DFT results

PBEsol+SOC predicts that a (101)-oriented AsCeORu surface (P4/nmm) (10.8 Å film) has a work function φ of 2.9 eV. HSE06 gives the (100) surface of MgNi2P2 (I4/mmm) (5.7 Å film) a work function φ of 4.5 eV. PBEsol predicts that the (110) surface of Zr2ZnIn (Pmmm) (5.0 Å film) has a work function φ of 4.5 eV. HISS gives a (10-10)-oriented MnPdS2 surface (R-3m) (5.4 Å film) (remark: doubtful: this k-mesh is coarse for a metal) a work function φ of 5.6 eV.